We ran DFT (PBEsol) on K2ZrWO6 (P4/mmm) ((100) in-plane biaxial strain of -2.4%) and found that its length of lattice vector c is 7.956 angstrom, its theoretical density is 5.893 g/cm3, its average nearest-neighbour interatomic distance is 2.097 angstrom, its minimum first-shell distance around O is 1.846 angstrom, its maximum distance from O to its first-shell neighbors is 2.027 angstrom and its (100) out-of-plane strain is 0.849 %.
We ran DFT (PBEsol) on famatinite-type Ga3AlAs4 (remark: without LO-TO splitting) and found that its ω_max(Γ) is 355 1/cm.